Simulation summary

According to PBE+D3(BJ), Pt2SSe3 (C2/m, No. 12) has a ΔHf of -0.38 eV atom⁻¹.

At the PET-MAD-S 1.6+D3(BJ) (machine-learned potential) level, SnPtS4 (C2/m) shows a ΔHf of -0.57 eV atom⁻¹.

At the DFT (PBEsol) level, WC-type NbN (P-6m2, No. 187) shows a ΔHf of -1.38 eV atom⁻¹. In experiments on NbN (phase not stated), the formation enthalpy is -56.2 kcal/mol (298 K).

According to DFT (PBE), BeGeAsP (Pm, No. 6) has a ΔHf of -0.17 eV atom⁻¹.

According to DFT (PBE), Al2Ga3P3As2 (R3m, No. 160) (remark: doubtful: it includes the strain energy of another functional's geometry) has a ΔHf of -0.46 eV atom⁻¹.

At the DFT (PBEsol) level, TiRu2GeO8 (Immm) (remark: doubtful) shows a ΔHf of -1.69 eV atom⁻¹.

According to DFT (PBE), TaGe2 (P6222, No. 180) (remark: doubtful: it includes the strain energy of another functional's geometry) has a ΔHf of -0.20 eV atom⁻¹.

According to DFT (PBE), Ag2GeS3 (Cmc21, No. 36) (remark: doubtful: it includes the strain energy of another functional's geometry) has a ΔHf of -0.22 eV atom⁻¹. Measurements on Ag2GeS3 (Cmc21) find a formation enthalpy of -198 kJ/mol (298 K, EMF).

According to DFT (PBEsol), Hf3TiC2N2 (P4mm) (remark: doubtful: it includes the strain energy of another functional's geometry) has a ΔHf of -1.48 eV atom⁻¹.

According to DFT (PBE), AlVLi2O4 (Pmmn, No. 59) (remark: doubtful: it includes the strain energy of another functional's geometry) has a ΔHf of -2.38 eV atom⁻¹.

According to DFT (LDA), anatase HfO2 (remark: doubtful: it includes the strain energy of another functional's geometry) has a ΔHf of -3.91 eV atom⁻¹. In the lab, HfO2 (phase not stated) shows a formation enthalpy of -266 kcal/mol, or -3.84 eV/atom (298 K).

According to DFT (LDA), NiLaSi (I41md, No. 109) has a ΔHf of -0.73 eV atom⁻¹.